DFT results

At the PET-MAD corrected by r²SCAN, by classical dynamics level, Cu15Se8 (Pmn21) (element: Cu, temperature: 600, vacancies: 0) (remark: from a line fitted to a curved Arrhenius plot) shows an Ea for Cu diffusion (perfect lattice, DFT-corrected MLIP-MD) of 0.23 eV. At the PET-MAD corrected by r²SCAN, by classical dynamics level, Cu2O13W4 (P1) (element: Cu, temperature: 600, vacancies: 0) shows an Ea for Cu diffusion (perfect lattice, DFT-corrected MLIP-MD) of 0.43 eV. At the PET-MAD corrected by r²SCAN, by classical dynamics level, copper(I) selenide (P42_12) (element: Cu, temperature: 600, vacancies: 0) shows an Ea for Cu diffusion (perfect lattice, DFT-corrected MLIP-MD) of 0.24 eV. At the PET-MAD corrected by r²SCAN, by classical dynamics level, Cu27Se16 (Pm) shows an Ea for Cu diffusion (perfect lattice, DFT-corrected MLIP-MD) of 0.20 eV and a log Cu tracer diffusivity (or upper bound) in the defect-free crystal at 600 K of -5.04 log₁₀ of cm²/s. At the PET-MAD corrected by r²SCAN, by classical dynamics level, Cu7Se4 (I41) shows an Ea for Cu diffusion (perfect lattice, DFT-corrected MLIP-MD) of 0.19 eV and a log Cu tracer diffusivity (or upper bound) in the defect-free crystal at 600 K of -4.98 log₁₀ of cm²/s.